DFT results

We ran r2SCAN+D4, with independent particles on Sb4TeSe2 (space group R-3m) (gap: HSE06) and found that its thickness for OD 3 at 193 nm is 68 nm, its real part of the film's complex refractive index at 193 nm is 0.98 and its 193 nm k value of the film is 1.66.
When Ho3GaTe2 (space group C2/m) (temperature: 300) is calculated with r2SCAN+rVV10 (remark: without scattering by electrons; metallic, and in good metals electrons carry most of the heat; the lattice part leaves out scattering by electrons, so may be too high), the largest eigenvalue of κ_lat (r2SCAN, phonon BTE, T = 300 K) is 10.25 W/m-K, the isotope-pure κph at T = 300 K, averaged over directions (BTE, r2SCAN) is 9.54 W/m-K, the BTE-calculated LTC along the a axis at 300 K using r2SCAN is 10.19 W/m-K, the BTE-calculated b-direction phonon thermal conductivity κph at 300 K in r2SCAN is 8.78 W/m-K and the c-axis phonon thermal conductivity κph at T = 300 K (Boltzmann transport equation, r²SCAN meta-GGA) is 9.61 W/m-K.
When Hg2BeTe3 (space group Cc) (temperature: 300, mass of: Hg, mass: 9.0) is calculated with Boltzmann equation in r2SCAN+rVV10, with Hg's mass set to 9, the κl,avg (300 K, BTE, r2SCAN, mass of one element modified) is 2.30 W/m-K, the largest principal value of the r2SCAN BTE lattice thermal conductivity tensor at 300 K with the mass of one element artificially altered is 2.56 W/m-K, the lowest directional κL at 300 K (r2SCAN, phonon BTE, mass of one element altered) is 2.14 W/m-K, the r2SCAN-BTE phonon thermal conductivity anisotropy factor (highest/lowest direction) at 300 K after changing the atomic mass of one element is 1.20, the direction-averaged κL at 300 K without isotope scattering (r2SCAN phonon BTE, modified atomic mass for one element) is 2.33 W/m-K and the r²SCAN BTE mode-averaged phonon linewidth normalized by frequency at 300 K with mass substitution on one element is 7.10 %.
We ran r2SCAN+rVV10 on the (001) surface of DyHCl2 (space group P21/m) and found that its E_surf is 0.11 J m⁻².
We ran Boltzmann equation in r2SCAN+U on Li4Ni3Ti3Sb2O16 (space group C2) (temperature: 300, grain: 50) and found that its r2SCAN+U BTE mode-averaged phonon linewidth normalized by frequency at 300 K is 2.45 % and its wave-like tunneling fraction of the lattice thermal conductivity at 300 K from the Boltzmann transport equation with r2SCAN+U is 9.45 %.
When Sr2ZnAl7 (space group P-4m2) is calculated with r2SCAN, the shear modulus is 36 GPa and the Young's modulus is 91 GPa.
When LaSc4Te6 (space group Cmcm) is calculated with r2SCAN, the volume is 28.3 A^3/atom.
When V2MoRe (space group Fm-3m) is calculated with r2SCAN, the magnetic moment is 0.00 Bohr magnetons per atom.
We ran r2SCAN+rVV10 on B2S2O9 (space group C2) and found that its bulk modulus B0 is 42 GPa.
We ran r2SCAN on the (110) surface plane of Sc3Se3S (space group I4132) and found that its electron work function is 4.52 eV.
We ran r2SCAN+rVV10 on BaCu2GeSe4 (space group P3121) and found that its bulk modulus B0 is 54 GPa.
We ran r2SCAN on BeAl2SiN4 (space group Pc) (temperature: 300) and found that its largest eigenvalue of κ_lat (r2SCAN, phonon BTE, T = 300 K) is 127.38 W/m-K, its isotope-pure κph at T = 300 K, averaged over directions (BTE, r2SCAN) is 117.40 W/m-K, its relative weight of four-phonon processes in the scattering of heat-conducting phonons at 300 K (r2SCAN Boltzmann transport) is 1.5 %, its mean free path above which phonons carry half of the heat at 300 K (Boltzmann transport, r²SCAN) is 244.1 nm, its BTE-calculated LTC along the a axis at 300 K using r2SCAN is 124.45 W/m-K and its BTE-calculated b-direction phonon thermal conductivity κph at 300 K in r2SCAN is 102.35 W/m-K.
When MgCdSi2P4 (space group I-4) is calculated with r2SCAN, the volume is 21.0 A^3/atom.
When the (31-2) surface plane of Y5NiS4 (space group C2/m) (treated as non-magnetic) is calculated with r2SCAN, the E_surf is 0.81 J m⁻².
We ran a learned potential, harmonic, on a structure that the potential relaxed and DFT didn't on Y5N (space group R-3m) and found that its MLIP-predicted lowest ω_opt(Γ) (< 0 if imaginary) is 38 cm⁻¹, its highest Γ-point phonon frequency without LO-TO splitting (machine-learning potential) is 377 cm⁻¹, its lowest phonon frequency at cell-doubling wavevectors from a machine-learning potential (negative if imaginary) is 22 cm⁻¹, its most negative phonon frequency (MLIP, 0 if no imaginary modes) is 0 cm⁻¹, its phonon ω_max (MLIP) is 403 cm⁻¹ and its average phonon frequency from a machine-learning interatomic potential is 167 cm⁻¹.
When the (010) surface plane of TaWB (space group Cmcm) is calculated with r2SCAN, the electron work function is 5.08 eV.
When La3InTe6 (space group P21/m) is calculated with r2SCAN+rVV10 (remark: without LO-TO splitting), the ω_max(Γ) is 186 cm⁻¹.
We ran r2SCAN on the (631) surface plane of W4Mo5 (space group I4/mmm) and found that its E_surf is 3.38 J m⁻².
When Pt2RhGe (space group Fmmm) is calculated with r2SCAN, the mass density is 15.90 g/cm3, the formation energy with respect to competing phases is 36 meV per atom, the cohesive energy per atom is 5.51 eV atom⁻¹ and the density of states at the Fermi level is 0.86 per eV per atom.
We ran r2SCAN+U on Na2FeF5 (space group C2/c) and found that its maximum local moment m_max is 4.06 Bohr magnetons, its saturation magnetic polarisation Js is 0.00 T and its FM stabilisation energy against the most favourable competing order is -20 meV per magnetic atom.
When GeSbTe3 (space group R-3) is calculated with HSE06, the calculated min. direct gap is 0.54 eV.
We ran HSE06 on MgV4Se8 (space group F-43m) and found that its calculated min. direct gap is 1.46 eV.
When CsHg2Br4 (space group P-1) is calculated with HSE06, the calculated bandgap energy is 3.01 eV.
When CdCO3 (R-3c) is measured, the refractive index is 1.828 (calcite type, at 589 nm, in the basal plane). We ran r2SCAN, of the electrons alone, at long wavelengths on otavite (CdCO3) (space group R-3c) and found that its linear birefringence is 0.221 and its refractive index (RI) is 1.769.